monoclinic HfO2 (space group P2_1/c), S_O, O site in a shell of 3 Hf, mean radius 2.08 Å, charge states +2 and +1 with net moments of 0 μB and 1 μB respectively; HISS (remark: it has rearranged away from the named sites; a lower electronic state was found; one charge is never the lowest (negative U); such values missed their lab check); ΔE_rel at q = +2, initial geometry q = +1: 2.72 eV; Huang-Rhys parameter for charge state +2, from the relaxed geometry of charge state +1: 49; energy of the effective phonon mode at charge +2, 1D configuration coordinate for the +2/+1 transition: 54 meV; ΔE_rel at q = +1, initial geometry q = +2: 2.41 eV; Huang-Rhys parameter for charge state +1, from the relaxed geometry of charge state +2: 81; energy of the effective phonon mode at charge +1, 1D configuration coordinate for the +2/+1 transition: 27 meV
cuprite Cu2O, C_Cu; r2SCAN meta-GGA; shortest C–O separation, defect charge +1: 1.27 Å; off-center displacement of C (charge state +1): 1.56 Å
GeSi3 (space group P-4m2), F_Ge, ordered phase of the alloy; r²SCAN with HSE06 band edges (remark: this method missed its lab check); (1+/0) level relative to the valence band maximum: 0.30 eV; (1+/0) level's depth below the conduction band minimum: 0.62 eV
alpha-Al2O3 (space group R-3c), Mg_Al, charge 0, spin 1/2, about C1 symmetry, nucleus: O with 3 Al at 1.87 to 2.05 Å and 1 Mg at 2.34 Å, with the most spin; r²SCAN on HSE06 geometries (remark: in a test radical the isotropic part was over 25% off the all-electron value); ¹⁷O isotropic hyperfine coupling constant: -76.6 MHz; oxygen-17 anisotropic hyperfine constant b, defined by A∥ = a + 2b: -90.9 MHz
free-standing single layer of 1T-SnS2 with one adsorbed silver atom; HSE06 hybrid DFT (remark: such values missed their lab check); (0/1−) level relative to the valence band maximum: 2.56 eV; (0/1−) level's depth below the conduction band minimum: -0.04 eV; Fermi-level position of the 0/-1 charge-state transition, with the vacuum level as zero: -4.88 eV
the gas-phase dissociative electron attachment e⁻ + SiClBrI2 → SiClBrI⁻ + I; PBE0-D3(BJ)//ωB97X-D3(BJ) (remark: not checked against measurements); reaction threshold energy from thermochemistry at 0 K: -0.08 eV
K2Mg5Sn3 (space group I4/mmm), r2SCAN structure; r²SCAN + spin-orbit coupling + Boltzmann transport with a constant relaxation time (remark: the same calculation in r2SCAN missed its lab check on Hall coefficients for a constant mean free path; a component's sign depends on the scattering that is assumed; so anisotropic that a polycrystal's value can lie far from the mean); ordinary low-field Hall coefficient RH for B ∥ a at 295 K (negative for electrons): -4.52 ×10⁻¹⁰ m³/C; low-field ordinary Hall coeff. (295 K, B ∥ c, n-type negative): 37.3 ×10⁻¹⁰ m³/C; ordinary Hall coefficient R0 in the weak-field limit at 295 K, averaged over directions (negative for electron-like carriers): 9.43 ×10⁻¹⁰ m³/C
a-In–Ga–Zn–O with cation ratio In:Ga:Zn = 5:1:3, H atom (neighbours Zn at 1.74 Å (which has 3 O), In at 1.89 Å (5 O); nearest O at 2.59 and 2.61 Å) at an O vacancy holding two H (charge 0; as two H on metals; the missing O was bonded to 3 In and 1 Zn; nearest metals In at 2.0 Å, In at 2.5 Å, Zn at 2.5 Å, In at 2.7 Å and In at 2.8 Å); r2SCAN meta-GGA (remark: such values missed their lab check, which had only other elements; a learned potential made the glass; includes a lasting rearrangement of the glass); C_Q(²H): 0.050 MHz; asymmetry ηQ of the quadrupole coupling tensor: 0.42
a vacancy of S beside a vacancy of S across the layer in free-standing monolayer SnS (puckered); rev-vdW-DF2 (remark: such values missed their lab check); (1+/0) level relative to the valence band maximum: 0.46 eV; (1+/0) level's depth below the conduction band minimum: 1.04 eV; Fermi-level position of the +1/0 charge-state transition, with the vacuum level as zero: -4.33 eV; (0/1−) level relative to the valence band maximum: 1.36 eV; (0/1−) level's depth below the conduction band minimum: 0.15 eV; Fermi-level position of the 0/-1 charge-state transition, with the vacuum level as zero: -3.44 eV
the aqueous cleavage of the Si-Si bond of SiH2(OH)-SiH2OH (a cluster model of silicon) by OH⁻, 3 further explicit waters, etchant at 1 mol/L, associative path; ωB97M-V/C-PCM//B3LYP-D4 (remark: this method missed its lab check; the change with temperature is unreliable); log₁₀(k_TST/s⁻¹) per bond (80 °C, [etchant] = 1 M): 6.8
gas-phase reaction Nb(tBu)Cl4 → NbCl4 + tBu; r²SCAN-D4//PBE0-D3(BJ) (remark: not checked against measurements); ΔH_diss(298 K) of the bond: 109.4 kJ/mol
bare Mo(110), reaction Me* + H* → CH4 (ligand's removal by adsorbed hydrogen; following CH4 → Me* + H*), 1.12 nm² cell; rev-vdW-DF2//r²SCAN+rVV10 (remark: not checked against measurements; a higher saddle may lie on the way); E_act: 1.47 eV; activation energy of the reverse reaction starting from the adsorbed products: 0.65 eV
aqueous species AlF3(OH)(H2O)⁻, TBPY-5 geometry, singlet spin state; ωB97M-V/SMD//B3LYP-D4 with 12 explicit outer waters; net intrinsic atomic orbital charge of the outer-sphere water molecules: -0.20 e
a-In–Ga–Zn–O with cation ratio In:Ga:Zn = 2:1:2, In atom (bonded to 5 O; 3.83 Å from the defect) at interstitial H (charge +1; as a hydroxyl; nearest metals In at 2.5 Å, In at 2.7 Å, In at 2.8 Å, Zn at 2.8 Å and In at 2.9 Å); LAK on r²SCAN geometries (remark: such values missed their lab check, which had only other elements; a learned potential made the glass; includes a lasting rearrangement of the glass); ¹¹⁵In quadrupolar coupling constant C_Q: -75 MHz
C2H4 adsorbed on fluorinated wurtzite ZnO(10-10), with 11.9 F per nm², coverage 0.75 per nm², intact; r²SCAN+rVV10 (remark: the surface is metastable, as it has a lower form; a bond of the surface opens); net atoms-in-molecules (Bader) charge on the adsorbate: 0.17 e; VL shift upon adsorption: -1.09 eV
SiH3(NMe2) adsorbed on bare GaAs(110), molecular adsorption, coverage 0.74 nm⁻²; HSE06-D3//r²SCAN+rVV10 (remark: the same calculation in r2SCAN+rVV10 missed its lab check); adsorption energy E_ads (negative = exothermic): -1.09 eV
adsorbed SiF3CH3 on the Mo–Si-terminated t-MoSi2(110) surface (t = tetragonal); rev-vdW-DF2; nearest surface Mo distance from adsorbate F: 2.54 Å; intramolecular C–H bond length of the adsorbed species: 1.10 Å; intramolecular C–Si bond length of the adsorbed species: 1.83 Å; longest intra-adsorbate Si-F bond length: 1.62 Å
(001)-oriented TiO2/ZrO2 superlattice in the rutile structure, 3 and 1 cation planes in turn, stress-free, space group Imma; HSE06 on r²SCAN+rVV10 geometries (remark: not checked against measurements); calculated VBM–CBM gap: 3.7 eV
ClF3 adsorbed on α-cristobalite SiO2(101) with 2.4 OSiMe3 and 2.4 OH per nm², coverage 0.61 per nm², intact; RPBE-D3//r²SCAN+rVV10 (remark: not checked against measurements; distant slab atoms move, so it may depend on the cell's size; one of several forms of this termination; at best metastable, as a reacted form is lower in r2SCAN+rVV10); adsorption energy E_ads (negative = exothermic): -0.47 eV
Zr(NMe2)4 adsorbed on β-Si3N4(0001) with 6.0 NH2 and 6.0 NH per nm², molecular adsorption, coverage 0.67 nm⁻²; r²SCAN+rVV10; substrate deformation energy E_def,sub: 0.02 eV; molecular deformation energy on adsorption: 0.04 eV; interaction energy of the deformed adsorbate and surface: -1.00 eV; Ec^nl contribution to E_ads: -0.59 eV
hydrogen interstitial defect in a-Ga-Zn-O, Ga/Zn = 1/5, averaged over 5 sites with the hydroxyl O coordinated by 1 Ga and 2 Zn, EF at the CBM, referenced to ½H2; HSE06 hybrid DFT (remark: a learned potential made the glass; not checked against measurements); defect formation energy, q = +1: -0.21 eV
[Ag(CN)(H2O)2] species in an aqueous medium, distorted T-shaped, singlet, ligand bound by 1 C; ligand, in any protonation state: cyanide; B3LYP-D4/C-PCM with no outer waters; highest ν_harm: 3846 1/cm
clean Si(001)-(2×1) with one Ga substituted at the closest like top-layer site that is not bonded to the reaction site, reaction Si2H6(g) → Si2H5* + H* (dissociative adsorption) at the two atoms of one dimer (bare Si and bare Si), 2.36 nm² surface cell; transition-state theory on HSE06-D3(BJ)//r²SCAN+rVV10 (remark: r2SCAN+rVV10 missed its lab check on barriers); log10(k/s⁻¹) from the adsorbed state at 1000 °C: 10.7
cyclo[C(CHC)CHCHCHCH] adsorbed on Rh(111) precovered with 3.0 I per nm², 1.01 nm² cell; optB88-vdW//rev-vdW-DF2 (remark: the same calculation in rev-vdW-DF2 missed its lab check on clean surfaces); formation energy referenced to gas-phase CH4 and H2: 6.64 eV; change in adsorption energy relative to the clean surface (positive = weaker binding): 0.42 eV